compound & system & method & remark & result \\
\hline
SiMe3(NH2) adsorbed on α-cristobalite SiO2(101) with 4.9 single silanols per nm² & molecular adsorption, coverage 0.61 nm⁻² & r²SCAN+rVV10 & this method missed its lab check & E$_{ad}$ (negative values indicate attraction to the surface) -0.89 eV \\
PH$_3$ on fluorinated monoclinic HfO$_2$(-111) with 18.3 F/nm² & molecular adsorption, coverage 0.76 nm⁻² & RPBE-D3//r²SCAN+rVV10 & not checked against measurements; the surface is metastable, as it has a lower form; a bond of the surface opens & E$_{ad}$ (negative values indicate attraction to the surface) -0.42 eV \\
Ru(Me-amd)2(CO)2 adsorbed on Ru(0001) precovered with 12.6 Si per nm² & 1.59 nm² cell, Me-amd: N,N'-dimethylacetamidinate & r²SCAN+rVV10//rev-vdW-DF2 & the same calculation in rev-vdW-DF2 missed its lab check on clean surfaces; the surface itself rearranges; an adsorbed state may be short-lived; the layer has a lower arrangement that the search missed; the search may have missed a lower arrangement of the layer & adsorption energy, with more negative values meaning stronger binding -1.01 eV \\
AlCl₃ on Si(100)-(2×1) bearing an OH–H pair on every dimer in the same-side (non-alternating) arrangement along the row & intact molecule, surface coverage 0.85 nm^-2 & ωB97M-V//r²SCAN+rVV10 & not checked against measurements; counts from the monomer, though the vapour can be largely dimers & E$_{ad}$ (negative values indicate attraction to the surface) -2.06 eV \\
TiBr$_4$ on amorphous Al$_2$O$_3$ with 7.2 OH/nm² & molecular adsorption, coverage 0.90 nm⁻² & r²SCAN+rVV10 & not checked against measurements; partly dissociated, with a bond stretched by over 18%; one small patch, and a learned potential made the glass; the surface is metastable, as it has a lower form; a bond of the surface opens & E$_{ad}$ (negative values indicate attraction to the surface) -1.71 eV \\
AlH2Cl adsorbed on Mo(110) & - & RPBE//rev-vdW-DF2 & the same calculation in rev-vdW-DF2 missed its lab check; some starts fell apart, so it may be short-lived & adsorption energy, with more negative values meaning stronger binding -2.58 eV; energy of formation from Al(s), HCl(g) and H$_2$(g) -2.78 eV \\